Calculations on the reaction Sc(N(CH3)2)3* → Sc(N(CH3)2)2* + N(CH3)2* on Al/Sc-terminated Al3Sc(111) with r2SCAN+rVV10//rev-vdW-DF2 (remark: this method puts whole depositions too far uphill) yield a ΔrE for separately adsorbed species of 0.12 eV.